{"formula": "free-standing (0001) film of 6 cation layers cut from layered hexagonal (P63/mmc) AlN", "case": "indexed on a 3.3 × 3.3 × 4.1 Å cell, bare", "xc": "r2SCAN+rVV10", "remark": "not checked against measurements", "σ_surf along the 3.29 Å cell vector (tension-positive convention) [N/m]": 4.59, "surface stress perpendicular to the 3.29 Å cell edge (tensile positive) [N/m]": 4.59, "magnitude of the surface shear stress along the 3.29 Å cell edge [N/m]": 0.00}